According to r2SCAN meta-GGA, W2N3 [P63/mmc] has a crystal density of 11.80 g/cm³, a signed distance to the hull of all other phases (positive above) of 376 meV per atom, a cohesive energy of 6.25 eV atom⁻¹ and an electronic DOS g(EF) of 0.37 per eV per atom.

At the r2SCAN meta-GGA level, Al4 Co5 Si1 [P4/mmm] shows a crystal density of 6.44 g/cm³, a signed distance to the hull of all other phases (positive above) of 15 meV per atom, a cohesive energy of 4.78 eV atom⁻¹ and an electronic DOS g(EF) of 0.31 per eV per atom.

At the r2SCAN meta-GGA level, AlHf3N2 [P63/mmc] shows a crystal density of 11.47 g/cm³, a signed distance to the hull of all other phases (positive above) of 31 meV per atom, a cohesive energy of 6.79 eV atom⁻¹ and an electronic DOS g(EF) of 0.28 per eV per atom.

At the r2SCAN meta-GGA level, As1 Ni5 Sn1 [P4/mmm] shows a crystal density of 9.03 g/cm³, a signed distance to the hull of all other phases (positive above) of -8 meV per atom, a cohesive energy of 4.39 eV atom⁻¹ and an electronic DOS g(EF) of 0.70 per eV per atom.

According to r2SCAN+U, CrHfF6 [I4/mmm] has a crystal density of 4.13 g/cm³ and a signed distance to the hull of all other phases (positive above) of 34 meV per atom.

According to r2SCAN+rVV10, TlBiSe2 [R-3m] has a crystal density of 8.05 g/cm³, a signed distance to the hull of all other phases (positive above) of -48 meV per atom and a cohesive energy of 3.08 eV atom⁻¹.

At the r2SCAN+U level, Li4Ni3V3Sb2O16 [Cm] shows a crystal density of 4.98 g/cm³ and a signed distance to the hull of all other phases (positive above) of 44 meV per atom.

At the r2SCAN meta-GGA level, TiAl3-type TaPd3 shows a crystal density of 13.68 g/cm³, a signed distance to the hull of all other phases (positive above) of -53 meV per atom, a cohesive energy of 5.55 eV atom⁻¹ and an electronic DOS g(EF) of 0.33 per eV per atom.

According to r2SCAN meta-GGA, GdFeO3 [Pnma] has a crystal density of 7.56 g/cm³, a signed distance to the hull of all other phases (positive above) of -4 meV per atom and a cohesive energy of 6.20 eV atom⁻¹. As measured, it has a density of 7.52 g/cm³ (orthorhombic perovskite).

At the r2SCAN meta-GGA level, Nb1 O4 Si1 [I41/amd] shows a crystal density of 4.80 g/cm³, a signed distance to the hull of all other phases (positive above) of 101 meV per atom and a cohesive energy of 6.55 eV atom⁻¹.

At the r2SCAN meta-GGA level, Ca1 O5 Zr2 [C2/c] (spin-unpolarized) shows a crystal density of 4.83 g/cm³ and a cohesive energy of 7.00 eV atom⁻¹.

At the r2SCAN meta-GGA level, Al1 Co3 Re2 [Cmmm] shows a crystal density of 12.95 g/cm³, a signed distance to the hull of all other phases (positive above) of 124 meV per atom, a cohesive energy of 5.47 eV atom⁻¹ and an electronic DOS g(EF) of 0.43 per eV per atom.

According to r2SCAN meta-GGA, Ga3 Hf1 [I4/mmm] has a crystal density of 9.64 g/cm³, a signed distance to the hull of all other phases (positive above) of -35 meV per atom, a cohesive energy of 4.13 eV atom⁻¹ and an electronic DOS g(EF) of 0.23 per eV per atom.

According to r2SCAN+rVV10, N2 Pb1 Sc3 [P63/mmc] has a crystal density of 6.74 g/cm³, a signed distance to the hull of all other phases (positive above) of 0 meV per atom, a cohesive energy of 5.90 eV atom⁻¹ and an electronic DOS g(EF) of 0.21 per eV per atom.

According to r2SCAN meta-GGA, ordered Mg0.5Zn0.5S [Pna21] has a crystal density of 3.02 g/cm³, a signed distance to the hull of all other phases (positive above) of 23 meV per atom and a cohesive energy of 3.58 eV atom⁻¹.

According to r2SCAN+rVV10, As1 Ba2 Cl1 [R-3m] has a crystal density of 4.45 g/cm³, a signed distance to the hull of all other phases (positive above) of -17 meV per atom and a cohesive energy of 4.24 eV atom⁻¹.

According to r2SCAN meta-GGA, rocksalt BaS [Fm-3m] has a crystal density of 4.24 g/cm³ and a cohesive energy of 4.92 eV atom⁻¹. Measurements on BaS (Fm-3m) find a density of 4.25 g/cm³ and a cohesive energy of 918 kJ/mol (heats of formation).

At the r2SCAN meta-GGA level, B3 Fe1 Rh6 [Cmc21] shows a crystal density of 10.20 g/cm³, a signed distance to the hull of all other phases (positive above) of 60 meV per atom, a cohesive energy of 5.86 eV atom⁻¹ and an electronic DOS g(EF) of 0.69 per eV per atom.

At the r2SCAN meta-GGA level, Cu1 Li1 O2 [C2/m] shows a crystal density of 4.58 g/cm³, a signed distance to the hull of all other phases (positive above) of 26 meV per atom and a cohesive energy of 4.04 eV atom⁻¹.

At the r2SCAN meta-GGA level, rocksalt CdO shows a crystal density of 8.18 g/cm³, a signed distance to the hull of all other phases (positive above) of -339 meV per atom and a cohesive energy of 3.21 eV atom⁻¹. As measured, it has a density of 8.15 g/cm³ (rock-salt) and a cohesive energy of 147.5 kcal/mol (rock salt).

According to r2SCAN meta-GGA, Y2CuSe [R-3m] has a crystal density of 5.59 g/cm³, a signed distance to the hull of all other phases (positive above) of 91 meV per atom, a cohesive energy of 4.73 eV atom⁻¹ and an electronic DOS g(EF) of 0.69 per eV per atom.

According to r2SCAN meta-GGA, cubic LaGaO3 has a crystal density of 7.31 g/cm³, a signed distance to the hull of all other phases (positive above) of 40 meV per atom and a cohesive energy of 5.98 eV atom⁻¹. Measurements on LaGaO3 (perovskite, Pnma) find a density of 7.208 g/cm³ (from unit-cell volume).

At the SCAN level, Ir1 Mn5 [Cmmm] shows a crystal density of 9.50 g/cm³ and an electronic DOS g(EF) of 0.39 per eV per atom.

According to r2SCAN+rVV10, Al1 K1 O3 Rb2 [C2/m] has a crystal density of 3.70 g/cm³ and a cohesive energy of 4.31 eV atom⁻¹.